Formula  Symmetry  Case  Method  Cubic-to-harmonic force ratio in percent at classical thermal displacements  Percentage contribution of four-phonon processes to the scattering of heat-carrying phonons  Wigner coherence term as a percentage of total κL
Ba2YInSe5  Cmc21  at 600 K  r2SCAN+rVV10  30  12  20
BaLa₂S₄  Pnma  at a temperature of 600 K  r2SCAN+rVV10  25  12  23
Sr2MnHfSe5  Cmc21  at 300 K  r2SCAN+rVV10  20  13  16
monoclinic double perovskite Sr₂YbNbO₆  -  at a temperature of 600 K  DFT-r2SCAN  22  16  35